{"compound": "tetragonal FePt3", "space_group": "I4/mmm", "method": "r²SCAN", "remark": "not the ground state", "DOS near E_F (about ±0.4 eV) [states/eV per atom]": 0.900, "largest single-site spin moment (m_max) [Bohr magnetons]": 3.537, "μ_orb of the most magnetic element [Bohr magnetons]": 0.084, "experiment": "FePt3 (Pm-3m): ordered moment = 3.3 μB (for Fe)"}